| Formula | Case | Method | Remark | Result |
|---|---|---|---|---|
| Pt(CH2CHCH2)(CH2CHCH) adsorbed on the Pt (111) facet | - | r2SCAN+rVV10//rev-vdW-DF2 | the same calculation in rev-vdW-DF2 missed its lab check | formation energy (against Pt(s), CH4(g) and H2(g)) 4.97 eV |
| CH3C(C)OH adsorbed on the Ir (100) facet | - | RPBE//rev-vdW-DF2 | the same calculation in rev-vdW-DF2 missed its lab check | formation energy (against CH4(g), H2O(g) and H2(g)) 3.19 eV |
| chlorine incorporated in place of oxygen in an amorphous In-Zn-O network (In-to-Zn ratio of 2 to 1) | averaged over sites, Fermi level at E_C, chemical potentials from ½Cl2 and ½O2 | DFT-r2SCAN | a learned potential made the glass; not checked against measurements; some sites trap no further electrons | formation energy (charge +1) 0.63 eV |
| nitrogen on the oxygen site near the interface of a-HfO2 on a-SiO2 | 1.3 Å into the amorphous HfO2 from interface 1, at a site bonded to 3 Hf, Fermi level at the VBM of amorphous HfO2, against N2 molecules and O2 molecules | DFT-r2SCAN | one site in one model; not checked against measurements | formation energy (charge 0) 5.32 eV; formation energy (charge -1) 6.54 eV |